Computed values

formula  symmetry  functional  lowest optical phonon at the zone centre (negative if imaginary) [cm⁻¹]
C3Ta2V  P-3m1, no. 164  PET-OMat-S (machine-learned potential)  91.70
ordered Cd0.6Hg0.4S0.8Se0.2  R3m, no. 160  revPBE+D3(BJ)  14.92